Calculated properties

With r²SCAN, we obtain for Pd on the Pt site (site 1 of 4) in trigonal Pt$_{2}$Cu [#156] (1 in 24) an a-axis length of 5.445 Å, a lattice constant c of 6.640 Å, an average bond length at the dopant site (12 nearest neighbors) of 2.739 Å and a volumetric strain based on volume per atom of -0.123 %.
With r²SCAN, we obtain for SiGe2N4 [P21/m] an a-axis length of 7.876 Å, a length of lattice vector b of 3.020 Å and a lattice constant c of 7.900 Å.
Calculations on hexagonal LuPtAs [#194] with r²SCAN yield an a-axis length of 4.231 Å and a lattice constant c of 14.95 Å.
With HSE06+D3, we obtain for monoclinic NaTaOCl$_{4}$ [#12] an a-axis length of 12.99 Å, a length of lattice vector b of 3.839 Å, a lattice constant c of 6.903 Å, a theoretical density of 3.675 g/cm3, a mean nearest-neighbor separation of 2.322 Å and a cell angle beta (conventional cell) of 108.3 °.